Simulation summary

adsorbed BCl3 on alpha-cristobalite SiO2(101), 4.9 single SiOH/nm², coverage 0.61 per nm², intact; r2SCAN+rVV10; d_min(B_ads-O_surf) 1.57 angstrom; O-H(surf)···Cl hydrogen bond length (shortest, H···Cl) 2.21 angstrom; largest adsorption-induced change in B-Cl bond length 0.110 angstrom